{"compound": "SmZrPt6", "space_group": "#123", "system": "(111) face", "method": "r²SCAN", "surface energy γ [J/m²]": 2.00}
{"compound": "SrCo2Al9", "space_group": "#191", "system": "(20-21) face, NSP calculation", "method": "r²SCAN", "surface energy γ [J/m²]": 1.41}
{"compound": "HfIrCu", "space_group": "#63", "system": "(112) face", "method": "r²SCAN", "surface energy γ [J/m²]": 2.12}
{"compound": "Er2CuAl", "space_group": "#225", "system": "(110) face", "method": "r²SCAN+rVV10", "surface energy γ [J/m²]": 1.36}
{"compound": "Mn2Ga2Si", "space_group": "#164", "system": "(01-11) face", "method": "r²SCAN", "surface energy γ [J/m²]": 1.19}
{"compound": "Mg4Al3Ru(HPO4)4(PO4)4·8H2O", "space_group": "#1", "system": "(001) face", "method": "r²SCAN", "remark": "perhaps lowered by a distortion", "surface energy γ [J/m²]": 0.63}
{"compound": "Ba3SiO5", "space_group": "I4/mcm", "system": "(112) surface", "method": "r²SCAN+rVV10", "remark": "may be polar", "surface energy γ [J/m²]": 1.65}
{"compound": "ordered Cd0.8Zn0.2O", "space_group": "#160", "system": "(11-23) face", "method": "r²SCAN", "surface energy γ [J/m²]": 1.02}
{"compound": "Co3Be5", "space_group": "#65", "system": "(110) face, NSP calculation", "method": "r²SCAN", "surface energy γ [J/m²]": 3.02}
{"compound": "CaF2-type cobalt disilicide", "system": "(331) face, NSP calculation", "method": "PBEsol", "surface energy γ [J/m²]": 1.93}
{"compound": "ordered CuIn0.5Ga0.5O2", "space_group": "#164", "system": "(10-10) face", "method": "r²SCAN", "surface energy γ [J/m²]": 0.68}
{"compound": "HoAgTe2", "space_group": "P-421m", "system": "(001) surface", "method": "r²SCAN+rVV10", "surface energy γ [J/m²]": 0.51}
{"compound": "HfZr5N3", "space_group": "#65", "system": "(061) face", "method": "r²SCAN", "surface energy γ [J/m²]": 2.07}
{"compound": "ordered Ge0.1875Si0.8125", "space_group": "#1", "system": "(10-1) face", "method": "r²SCAN", "remark": "may be polar", "surface energy γ [J/m²]": 1.57}
{"compound": "HfZr2Mn8Al", "space_group": "#8", "system": "(100) face", "method": "r²SCAN", "surface energy γ [J/m²]": 1.75}
{"compound": "Mg2MnNb2O8", "space_group": "#15", "system": "(100) face", "method": "r²SCAN", "surface energy γ [J/m²]": 1.05}